Calculated properties

vacant O site in amorphous InGaZnO₄, sample #7, 168 atoms | HISS + transition-state theory with r2SCAN prefactors (remark: a learned potential made the glass; not checked against measurements; corrected for the glass's own relaxation) | log10 D_0 (cm²/s), q = +2, 100–400 °C -0.3
amorphous oxide of In and Zn in the atomic ratio 1:1, Zn atom (bonded to 4 O; 3.47 Å from the defect) at an O vacancy with one H 4.2 Å away (charge +1; as H on metal; the missing O was bonded to 3 In and 1 Zn; the metals nearest to the vacant site are In at 2.0 Å, In at 2.3 Å, In at 2.5 Å, Zn at 2.6 Å and Zn at 2.6 Å) | r²SCAN (remark: such values missed their lab check; a learned potential made the glass) | QCC C_Q for Zn-67 21.8 MHz | asymmetry η_Q of the quadrupole coupling tensor 0.48
layered hexagonal ZnO co-doped with 16.7 cat% Na and 16.7 cat% Ga, held flat, zero pressure, one Zn₃₂Na₈Ga₈O₄₈ SQS | r2SCAN+rVV10 | average Bader charge of Zn 1.30 e | average Bader charge of Na 0.85 e | average Bader charge of Ga 1.93 e | average Bader charge of O -1.33 e
aqueous cleavage of the Si-Sb bond of Si(OH)3-SbH2 (a cluster model of antimony-doped silicon) by water, 3 additional explicit water molecules, pure water, associative mechanism | ωB97M-V/SMD//B3LYP-D4 (remark: this method missed its lab check) | Gibbs energy change ΔG for forming the prereaction complex from the separated reactants at 25 °C 11.8 kJ/mol | ΔG of TS1 for Si-O bond formation at 25 °C with respect to the separate reactants 55.4 kJ/mol | Gibbs free energy of the first intermediate (adduct) relative to the separated reactants at 25 °C 55.4 kJ/mol | ΔG‡ of the second TS (Si–Sb scission with H transfer, 25 °C) measured from the separated reactants 60.5 kJ/mol | Gibbs free energy change at 25 °C from the separated reactants to the second intermediate, with the bond broken and a new group bonded to the central atom 31.1 kJ/mol | ΔG(TS3, H transfer) vs. separated reactants at 25 °C 31.3 kJ/mol
α-cristobalite SiO₂(101) surface with 4.9 single silanol groups per nm², band of the O-H stretch of OH bonded to Si (one mode per cell) at the reacting site after the step In-O-H* + HfCl4 → In-O-HfCl3* + HCl (earlier: InMe3 binds at O-H and loses Me as CH4, then H2O replaces the grafted group's Me with OH, releasing CH4 (twice)), cell area 1.6 nm² | r2SCAN+rVV10 (remark: not checked against measurements; the product may have lower forms) | integrated IR absorption intensity per cell, polarised along the surface normal 19 km/mol
thermal AB-cycle ALD of Mo₅Si₃ (A = MoCl₄, B = SiH₃Cl) on Si-terminated Mo₅Si₃(110), doses: 10 Pa for 2 s then 100 Pa for 10 s, with 5 s purges | a mean-field microkinetic model on rev-vdW-DF2 (worse than guessing on published processes) (remark: this model missed its lab check; some by-products' volatility is assumed; no growth of Mo5Si3; that may be false, as this functional puts deposition too far uphill) | net GPC (Mo, 100 °C) 0.00 atoms/nm² | net GPC (Si, 100 °C) 0.016 atoms/nm² | net GPC (Mo, 200 °C) 0.00 atoms/nm² | net GPC (Si, 200 °C) 0.00 atoms/nm² | net GPC (Mo, 300 °C) 0.00 atoms/nm² | net GPC (Si, 300 °C) 0.0063 atoms/nm²
4H-silicon carbide in P6₃mc, #186, Vac_C–F_C, both on k sites of C, spin moment 0 μB in charge state +1 and 1 μB in charge state 0, metastable in charge state +1 | r²SCAN (remark: other motions may carry the capture; the carrier moves to other atoms on the way, and a lower barrier may exist; one vibration describes it poorly; such barriers missed their lab check, and real ones can be far lower) | Marcus barrier for electron capture in charge state +1 0.11 eV
C-type yttrium(III) oxide, point defect Hfᵢ, in the lowest-energy configuration along its migration path | GGA-PBEsol (remark: not checked against measurements) | lowest principal value of the force dipole tensor at defect charge q = +2, Fermi level at the top of the valence band (positive when it dilates the crystal) 10.3 eV | middle principal elastic dipole moment at charge +2, Fermi level at VBM (sign convention: positive expands the crystal) 10.3 eV | largest eigenvalue of the defect force-dipole tensor at charge +2, with the Fermi level at the valence band edge (positive when the defect expands the lattice) 16.6 eV
H/Si(100)-(2×1) (1 H per dimer atom, then H → I at 3.4 nm⁻²), recoil ejection of I from the surface, single recoil event of 4.355 eV, outermost I knocked outward at 0° to the surface normal, 1 I-Si bond to the substrate, 1.18 nm² supercell at 0 K | r2SCAN molecular dynamics | potential energy gained by the system at time 20.59 fs 0.57 eV | potential energy gained by the system at time 42.59 fs 1.35 eV | potential energy gained by the system at time 71.19 fs 2.31 eV | potential energy gained by the system at time 106.39 fs 3.11 eV | potential energy gained by the system at time 152.59 fs 3.36 eV
P migration at Mo(110) (toward the bulk), θ_P = 1.8 atoms/nm², lowest surface minimum → lowest subsurface minimum ≤ 2.15 Å deep | BEEF-vdW on rescaled rev-vdW-DF2 geometries (remark: not checked against measurements; the saddle leads to a state with a displaced host atom) | overall energy barrier without zero-point correction 6.30 eV
α-In₂Se₃-structured In₂S₃ bilayer, back to back with the fourfold sides outermost, AbBcA BaCcB → AbBcA CbAaC sliding, biaxial strain ε = +2%, site order: bottom to top, uppercase = anion | DFT-LDA (remark: the same calculation in r2SCAN+rVV10 missed its lab check) | shear domain wall thickness in the FK model 2.99 nm
reaction Si2H6* → 2 SiH3* on Ni/Si-terminated NiSi(111) precovered with 1.3 iPr-amd per nm², 1.54 nm² cell, iPr-amd: N,N'-diisopropylacetamidinate | harmonic transition-state theory on r2SCAN+rVV10//rev-vdW-DF2 (remark: the same calculation in rev-vdW-DF2 missed its lab check on clean surfaces' barriers; an adsorbed state may be short-lived) | log10 of the rate constant of the forward reaction in s⁻¹ at 200 °C 7.0 | log10 of the rate constant of the forward reaction in s⁻¹ at 300 °C 7.6 | log10 of the rate constant of the forward reaction in s⁻¹ at 400 °C 8.0
ordered Hf₀.₅Zr₀.₅O₂ in Pc, #7, Hᵢ–Al_Zr, μ_tot(q = -1) = 1 μB, μ_tot(q = -2) = 0 μB, q = -2 in a metastable atomic configuration | DD-r2SCAN (remark: one charge is never the lowest (negative U); such values missed their lab check) | energy released on relaxing charge state -1 from the equilibrium geometry of charge state -2 to its own 0.98 eV | mean number of phonons emitted (Huang–Rhys factor) on relaxing in charge state -1 from the charge -2 geometry 30 | ħΩ (charge -1, -1/-2 configuration coordinate) 26 meV | ħΩ (charge -2, -1/-2 configuration coordinate) 30 meV
fluorinated (001)-oriented m-HfO₂ slab with 7.6 bridge-bonded F atoms per nm², surface Hf atom (bonded to 4 O, 2 F and H, and to B of the adsorbate; 1.0 Å below the adsorbate-free surface's top heavy atom) beside reacted B2H6 (rearranged), coverage = 0.95/nm2 | r2SCAN on r2SCAN+rVV10 geometries (remark: one of several forms of this termination; the surface is metastable, as it has a lower form; other products may be lower) | Bader charge on Hf in the ground state 2.67 e | q_Bader(Hf) with the core hole (hole charge included) 2.80 e
coherent periodic TiO₂/GeO₂ multilayer in the anatase structure with (100)-oriented layers, 2 and 1 cation planes in turn, stress-free, space group Imma, the ideal anatase cell's axes | DFT-LDA (remark: the same calculation in PBEsol on the r2SCAN+rVV10 structure missed its lab check) | high-frequency dielectric constant along a 5.77 | bb component of the electronic dielectric tensor 5.77 | optical permittivity ε_∞ along c 5.51
amorphous mixed oxide of indium, gallium and zinc in the atomic proportions 3:2:1, O atom (bonded to 3 In and 1 Ga; 3.06 Å from the defect) at an O vacancy holding one H (charge +1; as H on metal; the missing O was bonded to 1 In, 1 Ga and 2 Zn; nearest metals In at 2.0 Å, Zn at 2.1 Å, Zn at 2.3 Å, Ga at 2.5 Å and In at 3.6 Å) | r²SCAN (remark: such values missed their lab check; a learned potential made the glass; includes a lasting rearrangement of the glass) | electric quadrupole coupling constant C_Q of the O-17 nucleus 2.99 MHz | asymmetry η_Q of the quadrupole coupling tensor 0.65